LiNa3K2Cs2Te4 in Fmm2, orthorhombic by HISS (remark: doubtful: it includes the strain energy of another functional's geometry) -> energy of mixing from CsKNa2Te2 and CsKLi2Te2 in the P4mm structure 9.174 meV/atom
LiNaKCsTe2 in Pmm2, orthorhombic by WC -> energy of mixing from CsKNa2Te2 and CsKLi2Te2 in the P4mm structure 19.43 meV/atom